{"formula": "α-cristobalite SiO2(101) with a single-silanol density of 4.9 nm⁻²", "case": "gain peak (mostly the O-H stretch of OH bonded to Si; the lower in wavenumber of 2 such) in the infrared difference spectrum (after less before, reacting groups only, field normal to the surface, 20 cm-1 line width) of the step O-H* + SiH2I2 → O-SiH2I* + HI, lateral cell size 1.6 nm²", "xc": "r2SCAN+rVV10", "remark": "such values missed their lab check in r2SCAN+rVV10; the product may have lower forms", "harmonic wavenumber [cm-1]": 3693}
{"formula": "diamond cubic elemental silicon", "case": "substitutional platinum impurity adjacent to carbon in an interstitial position, charge +1, Cs symmetry, local vibrational mode: the 2nd highest of 2", "xc": "PBEsol at r2SCAN's lattice", "harmonic wavenumber (64-site cell, one k-point) [cm-1]": 676}